First-principles data

| Crystal | Space group | Case | Theory | Remark | Result |
|---|---|---|---|---|---|
| ZnBeSi2N4 | I-4, tetragonal | n-type conduction | r²SCAN + spin-orbit coupling | - | Seebeck coefficient (1e+18 cm⁻³ doping, 600 K) -482 uV/K; Seebeck coefficient (1e+19 cm⁻³ doping, 600 K) -287 uV/K; Seebeck coefficient (1e+20 cm⁻³ doping, 600 K) -116 uV/K |
| PtIn8O8 | Fm-3m, cubic | n-type conduction | r²SCAN + spin-orbit coupling | - | Seebeck coefficient (1e+18 cm⁻³ doping, 600 K) -330 uV/K; Seebeck coefficient (1e+19 cm⁻³ doping, 600 K) -152 uV/K; Seebeck coefficient (1e+20 cm⁻³ doping, 600 K) -48 uV/K |
| YAgMo2O8 | C2/m, monoclinic | positive charge carriers (holes) | HSE06 + spin-orbit coupling | - | Seebeck coefficient (1e+18 cm⁻³ doping, 600 K) 734 uV/K; Seebeck coefficient (1e+19 cm⁻³ doping, 600 K) 536 uV/K; Seebeck coefficient (1e+20 cm⁻³ doping, 600 K) 338 uV/K; Seebeck coefficient (1e+21 cm⁻³ doping, 600 K) 140 uV/K |
| ZnAl2TeSe3 | P1, triclinic | positive charge carriers (holes) | r²SCAN + spin-orbit coupling | - | Seebeck coefficient (1e+18 cm⁻³ doping, 600 K) 686 uV/K; Seebeck coefficient (1e+19 cm⁻³ doping, 600 K) 489 uV/K; Seebeck coefficient (1e+20 cm⁻³ doping, 600 K) 295 uV/K; Seebeck coefficient (1e+21 cm⁻³ doping, 600 K) 120 uV/K |
| SrS2 | I4/mcm, tetragonal | n-type conduction | r²SCAN + spin-orbit coupling | - | Seebeck coefficient (1e+18 cm⁻³ doping, 600 K) -699 uV/K; Seebeck coefficient (1e+19 cm⁻³ doping, 600 K) -501 uV/K; Seebeck coefficient (1e+20 cm⁻³ doping, 600 K) -307 uV/K; Seebeck coefficient (1e+21 cm⁻³ doping, 600 K) -140 uV/K |
| ordered Ga0.25Al0.75Sb | P-43m, cubic | positive charge carriers (holes) | HSE06 + spin-orbit coupling | - | Seebeck coefficient (1e+18 cm⁻³ doping, 600 K) 519 uV/K; Seebeck coefficient (1e+19 cm⁻³ doping, 600 K) 324 uV/K; Seebeck coefficient (1e+20 cm⁻³ doping, 600 K) 150 uV/K; Seebeck coefficient (1e+21 cm⁻³ doping, 600 K) 52 uV/K |
| Al2O3 | Pna21 | holes | HSE06 + spin-orbit coupling | The holes are so heavy that they may hop rather than move in bands, which the calculation assumes | Seebeck coefficient (1e+18 cm⁻³ doping, 600 K) 834 uV/K; Seebeck coefficient (1e+19 cm⁻³ doping, 600 K) 636 uV/K; Seebeck coefficient (1e+20 cm⁻³ doping, 600 K) 437 uV/K; Seebeck coefficient (1e+21 cm⁻³ doping, 600 K) 238 uV/K |
| Ba2ZnN2 | I4/mmm | holes | r²SCAN + spin-orbit coupling | The undoped crystal's own electrons and holes change the coefficient by 10 μV/K or more up to 10¹⁸ per cm³ at 600 K and up to 10¹⁹ at 900 K, and the second set's often at heavier doping and lower temperature too. Those values, of which some even have their sign reversed, hang on the gap, and on giving electrons and holes the same relaxation time. r2SCAN usually makes a gap too narrow. HSE06 gives these bands a gap of 1.21 eV | Seebeck coefficient (1e+18 cm⁻³ doping, 600 K) 614 uV/K; Seebeck coefficient (1e+19 cm⁻³ doping, 600 K) 521 uV/K; Seebeck coefficient (1e+20 cm⁻³ doping, 600 K) 333 uV/K; Seebeck coefficient (1e+21 cm⁻³ doping, 600 K) 172 uV/K |
| tetragonal Ru2Si3 | - | positive charge carriers (holes) | r²SCAN + spin-orbit coupling | The undoped crystal's own electrons and holes change the coefficient by 10 μV/K or more up to 10¹⁸ per cm³ at 600 K and up to 10¹⁹ at 900 K, and the second set's often at heavier doping and lower temperature too. Those values hang on the gap, and on giving electrons and holes the same relaxation time. HSE06 gives these bands a gap of 0.87 eV | Seebeck coefficient (1e+18 cm⁻³ doping, 600 K) 428 uV/K; Seebeck coefficient (1e+19 cm⁻³ doping, 600 K) 310 uV/K; Seebeck coefficient (1e+20 cm⁻³ doping, 600 K) 150 uV/K; Seebeck coefficient (1e+21 cm⁻³ doping, 600 K) 75 uV/K |
| Rb6OBr4 | R-3c | electrons | HSE06 + spin-orbit coupling | - | Seebeck coefficient (1e+18 cm⁻³ doping, 600 K) -460 uV/K; Seebeck coefficient (1e+19 cm⁻³ doping, 600 K) -266 uV/K; Seebeck coefficient (1e+20 cm⁻³ doping, 600 K) -101 uV/K |
| beta-MoSi2 | - | n-type conduction | r²SCAN + spin-orbit coupling | The undoped crystal's own electrons and holes change the coefficient by 10 μV/K or more up to 10¹⁹ per cm³ at 300 K, up to 10²⁰ at 600 K and up to 10²⁰ at 900 K, and the second set's often at heavier doping and lower temperature too. Those values, of which some even have their sign reversed, hang on the gap, and on giving electrons and holes the same relaxation time. HSE06 gives these bands a gap of 0.54 eV | Seebeck coefficient (1e+18 cm⁻³ doping, 600 K) -6 uV/K; Seebeck coefficient (1e+19 cm⁻³ doping, 600 K) -76 uV/K; Seebeck coefficient (1e+20 cm⁻³ doping, 600 K) -172 uV/K; Seebeck coefficient (1e+21 cm⁻³ doping, 600 K) -63 uV/K |
| Mg3NF3 | Pm-3m, cubic | positive charge carriers (holes) | HSE06 + spin-orbit coupling | - | Seebeck coefficient (1e+18 cm⁻³ doping, 600 K) 771 uV/K; Seebeck coefficient (1e+19 cm⁻³ doping, 600 K) 572 uV/K; Seebeck coefficient (1e+20 cm⁻³ doping, 600 K) 376 uV/K; Seebeck coefficient (1e+21 cm⁻³ doping, 600 K) 194 uV/K |
| Sr4MgSi2N6 | Fddd | holes | r²SCAN + spin-orbit coupling | - | Seebeck coefficient (1e+18 cm⁻³ doping, 600 K) 740 uV/K; Seebeck coefficient (1e+19 cm⁻³ doping, 600 K) 542 uV/K; Seebeck coefficient (1e+20 cm⁻³ doping, 600 K) 343 uV/K; Seebeck coefficient (1e+21 cm⁻³ doping, 600 K) 150 uV/K |
| Li4Ba3Sn8 | C2/m, monoclinic | n-type conduction | HSE06 + spin-orbit coupling | - | Seebeck coefficient (1e+18 cm⁻³ doping, 600 K) -53 uV/K; Seebeck coefficient (1e+19 cm⁻³ doping, 600 K) -53 uV/K; Seebeck coefficient (1e+20 cm⁻³ doping, 600 K) -54 uV/K; Seebeck coefficient (1e+21 cm⁻³ doping, 600 K) -24 uV/K |
| ordered Hg0.5Cd0.5Se | Pmn2_1, orthorhombic | n-type conduction | r²SCAN + spin-orbit coupling | The undoped crystal's own electrons and holes change the coefficient by 10 μV/K or more up to 10¹⁸ per cm³ at 600 K and up to 10¹⁹ at 900 K, and the second set's often at heavier doping and lower temperature too. Those values hang on the gap, and on giving electrons and holes the same relaxation time. r2SCAN usually makes a gap too narrow. HSE06 gives these bands a gap of 0.56 eV | Seebeck coefficient (1e+18 cm⁻³ doping, 600 K) -125 uV/K; Seebeck coefficient (1e+19 cm⁻³ doping, 600 K) -80 uV/K |
| Cu2InGaS4 | I-42m, tetragonal | n-type conduction | r²SCAN + spin-orbit coupling | The undoped crystal's own electrons and holes change the coefficient by 10 μV/K or more up to 10¹⁸ per cm³ at 900 K, and the second set's often at heavier doping and lower temperature too. Those values hang on the gap, and on giving electrons and holes the same relaxation time. r2SCAN usually makes a gap too narrow. HSE06 gives these bands a gap of 1.42 eV | Seebeck coefficient (1e+18 cm⁻³ doping, 600 K) -337 uV/K; Seebeck coefficient (1e+19 cm⁻³ doping, 600 K) -162 uV/K; Seebeck coefficient (1e+20 cm⁻³ doping, 600 K) -61 uV/K |
| GeRuSe | Pmn2_1, orthorhombic | n-type conduction | HSE06 + spin-orbit coupling | - | Seebeck coefficient (1e+18 cm⁻³ doping, 600 K) -606 uV/K; Seebeck coefficient (1e+19 cm⁻³ doping, 600 K) -409 uV/K; Seebeck coefficient (1e+20 cm⁻³ doping, 600 K) -224 uV/K; Seebeck coefficient (1e+21 cm⁻³ doping, 600 K) -83 uV/K |
| bromellite (BeO) | - | n-type conduction | r²SCAN + spin-orbit coupling | - | Seebeck coefficient (1e+18 cm⁻³ doping, 600 K) -516 uV/K; Seebeck coefficient (1e+19 cm⁻³ doping, 600 K) -320 uV/K; Seebeck coefficient (1e+20 cm⁻³ doping, 600 K) -141 uV/K |
| SiTe2 | I-42d, tetragonal | n-type conduction | HSE06 + spin-orbit coupling | - | Seebeck coefficient (1e+18 cm⁻³ doping, 600 K) -551 uV/K; Seebeck coefficient (1e+19 cm⁻³ doping, 600 K) -355 uV/K; Seebeck coefficient (1e+20 cm⁻³ doping, 600 K) -172 uV/K; Seebeck coefficient (1e+21 cm⁻³ doping, 600 K) -51 uV/K |
| CoSbS | Pbca | holes | r²SCAN + spin-orbit coupling | The undoped crystal's own electrons and holes change the coefficient by 10 μV/K or more up to 10¹⁹ per cm³ at 600 K and up to 10²⁰ at 900 K, and the second set's often at heavier doping and lower temperature too. Those values, of which some even have their sign reversed, hang on the gap, and on giving electrons and holes the same relaxation time. r2SCAN usually makes a gap too narrow. HSE06 gives these bands a gap of 1.32 eV | Seebeck coefficient (1e+18 cm⁻³ doping, 600 K) 334 uV/K; Seebeck coefficient (1e+19 cm⁻³ doping, 600 K) 529 uV/K; Seebeck coefficient (1e+20 cm⁻³ doping, 600 K) 343 uV/K; Seebeck coefficient (1e+21 cm⁻³ doping, 600 K) 156 uV/K |
| AgRhSe2 | R-3m, rhombohedral | n-type conduction | r²SCAN + spin-orbit coupling | The undoped crystal's own electrons and holes change the coefficient by 10 μV/K or more up to 10¹⁹ per cm³ at 600 K and up to 10²⁰ at 900 K, and the second set's often at heavier doping and lower temperature too. Those values hang on the gap, and on giving electrons and holes the same relaxation time. r2SCAN usually makes a gap too narrow. HSE06 gives these bands a gap of 0.70 eV | Seebeck coefficient (1e+18 cm⁻³ doping, 600 K) -301 uV/K; Seebeck coefficient (1e+19 cm⁻³ doping, 600 K) -320 uV/K; Seebeck coefficient (1e+20 cm⁻³ doping, 600 K) -184 uV/K; Seebeck coefficient (1e+21 cm⁻³ doping, 600 K) -63 uV/K |
| pentahydroborite (CaB2O(OH)6·2H2O) | - | positive charge carriers (holes) | r²SCAN + spin-orbit coupling | The holes are so heavy that they may hop rather than move in bands, which the calculation assumes | Seebeck coefficient (1e+18 cm⁻³ doping, 600 K) 790 uV/K; Seebeck coefficient (1e+19 cm⁻³ doping, 600 K) 591 uV/K; Seebeck coefficient (1e+20 cm⁻³ doping, 600 K) 393 uV/K; Seebeck coefficient (1e+21 cm⁻³ doping, 600 K) 194 uV/K |
| Na2Sb2(C2O4)F6 | C2/c | electrons | HSE06 + spin-orbit coupling | The electrons are so heavy that they may hop rather than move in bands, which the calculation assumes | Seebeck coefficient (1e+18 cm⁻³ doping, 600 K) -769 uV/K; Seebeck coefficient (1e+19 cm⁻³ doping, 600 K) -571 uV/K; Seebeck coefficient (1e+20 cm⁻³ doping, 600 K) -372 uV/K; Seebeck coefficient (1e+21 cm⁻³ doping, 600 K) -172 uV/K |
| Cs2PdAs2 | Cmcm | electrons | HSE06 + spin-orbit coupling | - | Seebeck coefficient (1e+18 cm⁻³ doping, 600 K) -682 uV/K; Seebeck coefficient (1e+19 cm⁻³ doping, 600 K) -484 uV/K; Seebeck coefficient (1e+20 cm⁻³ doping, 600 K) -289 uV/K; Seebeck coefficient (1e+21 cm⁻³ doping, 600 K) -110 uV/K |
| Sr2CaUO6 | P2_1/c, monoclinic | n-type conduction | HSE06 + spin-orbit coupling | The electrons are so heavy that they may hop rather than move in bands, which the calculation assumes | Seebeck coefficient (1e+18 cm⁻³ doping, 600 K) -808 uV/K; Seebeck coefficient (1e+19 cm⁻³ doping, 600 K) -609 uV/K; Seebeck coefficient (1e+20 cm⁻³ doping, 600 K) -410 uV/K; Seebeck coefficient (1e+21 cm⁻³ doping, 600 K) -206 uV/K |
| cubic perovskite RbPbF3 | - | positive charge carriers (holes) | HSE06 + spin-orbit coupling | - | Seebeck coefficient (1e+18 cm⁻³ doping, 600 K) 442 uV/K; Seebeck coefficient (1e+19 cm⁻³ doping, 600 K) 249 uV/K; Seebeck coefficient (1e+20 cm⁻³ doping, 600 K) 93 uV/K |
| BiCuP2Se6 | R-3, rhombohedral | n-type conduction | r²SCAN + spin-orbit coupling | The undoped crystal's own electrons and holes change the coefficient by 10 μV/K or more up to 10¹⁸ per cm³ at 900 K, and the second set's often at heavier doping and lower temperature too. Those values hang on the gap, and on giving electrons and holes the same relaxation time. r2SCAN usually makes a gap too narrow. HSE06 gives these bands a gap of 1.61 eV | Seebeck coefficient (1e+18 cm⁻³ doping, 600 K) -576 uV/K; Seebeck coefficient (1e+19 cm⁻³ doping, 600 K) -382 uV/K; Seebeck coefficient (1e+20 cm⁻³ doping, 600 K) -213 uV/K; Seebeck coefficient (1e+21 cm⁻³ doping, 600 K) -64 uV/K |
| Ag2CrO4 | Fd-3m | electrons | r²SCAN + spin-orbit coupling | The undoped crystal's own electrons and holes change the coefficient by 10 μV/K or more up to 10¹⁸ per cm³ at 900 K, and the second set's often at heavier doping and lower temperature too. Those values hang on the gap, and on giving electrons and holes the same relaxation time. r2SCAN usually makes a gap too narrow. HSE06 gives these bands a gap of 2.42 eV | Seebeck coefficient (1e+18 cm⁻³ doping, 600 K) -822 uV/K; Seebeck coefficient (1e+19 cm⁻³ doping, 600 K) -624 uV/K; Seebeck coefficient (1e+20 cm⁻³ doping, 600 K) -426 uV/K; Seebeck coefficient (1e+21 cm⁻³ doping, 600 K) -230 uV/K |
| CdH10C8O12 | P-1, triclinic | n-type conduction | HSE06 + spin-orbit coupling | - | Seebeck coefficient (1e+18 cm⁻³ doping, 600 K) -727 uV/K; Seebeck coefficient (1e+19 cm⁻³ doping, 600 K) -528 uV/K; Seebeck coefficient (1e+20 cm⁻³ doping, 600 K) -329 uV/K; Seebeck coefficient (1e+21 cm⁻³ doping, 600 K) -120 uV/K |
| Er2MgGe2 | P4/mbm, tetragonal | n-type conduction | HSE06 hybrid DFT | - | Seebeck coefficient (1e+18 cm⁻³ doping, 600 K) 2 uV/K; Seebeck coefficient (1e+19 cm⁻³ doping, 600 K) 2 uV/K; Seebeck coefficient (1e+20 cm⁻³ doping, 600 K) 2 uV/K; Seebeck coefficient (1e+21 cm⁻³ doping, 600 K) 4 uV/K |
| SrMg2WN4 | Pmn2_1, orthorhombic | n-type conduction | HSE06 + spin-orbit coupling | - | Seebeck coefficient (1e+18 cm⁻³ doping, 600 K) -569 uV/K; Seebeck coefficient (1e+19 cm⁻³ doping, 600 K) -372 uV/K; Seebeck coefficient (1e+20 cm⁻³ doping, 600 K) -183 uV/K; Seebeck coefficient (1e+21 cm⁻³ doping, 600 K) -46 uV/K |
| Ba3Cd2Sb4 | C2/m, monoclinic | n-type conduction | r²SCAN + spin-orbit coupling | The undoped crystal's own electrons and holes change the coefficient by 10 μV/K or more up to 10²⁰ per cm³ at 300 K, up to 10²⁰ at 600 K and up to 10²⁰ at 900 K, and the second set's often at heavier doping and lower temperature too. Those values hang on the overlap, and on giving electrons and holes the same relaxation time. r2SCAN can close a real gap. HSE06 gives these bands no gap | Seebeck coefficient (1e+18 cm⁻³ doping, 600 K) -9 uV/K; Seebeck coefficient (1e+19 cm⁻³ doping, 600 K) -11 uV/K; Seebeck coefficient (1e+20 cm⁻³ doping, 600 K) -26 uV/K; Seebeck coefficient (1e+21 cm⁻³ doping, 600 K) -21 uV/K |